compound & symmetry & functional & mean atomic volume [A^3/atom] \\
\hline
PtCu5 & P2/m & N12 & 12.2 \\
Hf4ZrS6Se4 & P3m1 & r2SCAN+D3(BJ) & 23.5 \\